Q: What does r2SCAN+SOC give for Ti2Zr4HfN7 [R3m, no. 160] (remark: doubtful: it includes the strain energy of another functional's geometry)?
A: The formation enthalpy is -1.90 eV/atom.

Task: estimate the PET-OMat-S (machine-learned potential) result for Hf5C4N [Immm, no. 71].
Answer: formation enthalpy -1.22 eV/atom

Task: estimate the mBEEF result for Pd2Ge2S4TeSe [Cm, no. 8] (remark: doubtful: it includes the strain energy of another functional's geometry).
Answer: formation enthalpy -0.39 eV/atom

Q: What does DFT-r2SCAN give for Cs2PtF4Br2 [I4/mmm]?
A: The formation enthalpy is -2.02 eV/atom.

Task: estimate the PET-OMat-S (machine-learned potential) result for Rb2K4SbBi [P-6m2, no. 187].
Answer: formation enthalpy -0.36 eV/atom

Task: estimate the DFT (LDA) result for Au3Pt [R-3m, no. 166] (remark: doubtful: it includes the strain energy of another functional's geometry).
Answer: formation enthalpy 0.04 eV/atom

Task: estimate the r2SCAN+SOC result for BaYZn2Ge2 [P-3m1] (remark: doubtful: it includes the strain energy of another functional's geometry).
Answer: formation enthalpy -0.66 eV/atom

Q: What does r2SCAN+D3(BJ) give for Li4H16As3PC4O12 [P1, no. 1] (remark: doubtful: the cell isn't fully relaxed)?
A: The formation enthalpy is -1.10 eV/atom.

Q: What does MACE-MPA-0 (machine-learned potential) give for Pt3Se4Te2 [Cm, no. 8] (remark: doubtful: it includes the strain energy of another functional's geometry)?
A: The formation enthalpy is -0.37 eV/atom.

Task: estimate the DFT-HSE06 result for rhombohedral AlBiO3.
Answer: formation enthalpy -2.13 eV/atom

Task: estimate the DFT (LDA) result for Zn2Mg2HgSeTe4 [Cm, no. 8] (remark: doubtful: it includes the strain energy of another functional's geometry).
Answer: formation enthalpy -0.49 eV/atom

Task: estimate the DFT-r2SCAN result for ZnCuHf [P-62m, no. 189].
Answer: formation enthalpy -0.25 eV/atom

Q: What does vdW-DF-C09 give for MnFe6Pt3Ni4 [P4mm]?
A: The formation enthalpy is -0.06 eV/atom.

Task: estimate the DFT-HSE06 result for Mg3Y4Co2 [P2/m].
Answer: formation enthalpy -0.04 eV/atom

Q: What does r2SCAN+SOC give for Sc5AsTe5 [C2/m, no. 12] (remark: doubtful: it includes the strain energy of another functional's geometry)?
A: The formation enthalpy is -1.45 eV/atom.

Q: What does DFT-r2SCAN give for Ni2RhFe [I4/mmm, no. 139]?
A: The formation enthalpy is -0.12 eV/atom.

Q: What does rVV10 give for Ge8Se2TeS5 [Cm]?
A: The formation enthalpy is -0.32 eV/atom.

Q: What does MACE-MPA-0 (machine-learned potential) give for SnPd6Te2 [I4mm, no. 107]?
A: The formation enthalpy is -0.44 eV/atom.

Q: What does PET-OMAD-S (machine-learned potential) give for HgSnS2 [R-3m, no. 166]?
A: The formation enthalpy is -0.28 eV/atom.

Q: What does r2SCAN+SOC give for Ta2C [P-31m, no. 162] (remark: doubtful: it includes the strain energy of another functional's geometry)?
A: The formation enthalpy is -0.68 eV/atom.
When Ta2C (cph metal sublattice) is measured, the formation enthalpy is -210 kJ/mol (298 K).

Q: What does MACE-MPA-0 (machine-learned potential) give for Cu2CrSe4 [P-42m] (remark: doubtful: it includes the strain energy of another functional's geometry)?
A: The formation enthalpy is -0.25 eV/atom.

Task: estimate the PET-MAD-S 1.6 (machine-learned potential) result for Ga4Ag3PdSrBa [I2_12_12_1, no. 24].
Answer: formation enthalpy -0.42 eV/atom

Q: What does WC give for Lu4YLa3O12 [Pm, no. 6] (remark: doubtful: it includes the strain energy of another functional's geometry)?
A: The formation enthalpy is -3.65 eV/atom.

Q: What does r2SCAN+D3(BJ)-ATM+SOC give for AlIn2 [C2/c, no. 15]?
A: The formation enthalpy is 0.09 eV/atom.